Calculated properties

[r²SCAN] amorphous InGaZnO4 of low density (5.53 g/cm³), Zn atom (bonded to 4 O; 3.54 Å from the defect) at an O vacancy holding two H (charge +2; as one H on metal and a hydroxyl; the missing O was bonded to 4 In; nearest metals In at 2.3 Å, In at 2.3 Å, In at 2.3 Å, In at 2.6 Å and Ga at 3.6 Å) (remark: such values missed their lab check; a learned potential made the glass): ⁶⁷Zn quadrupolar coupling constant C_Q = 25.6 MHz, electric field gradient asymmetry parameter = 0.14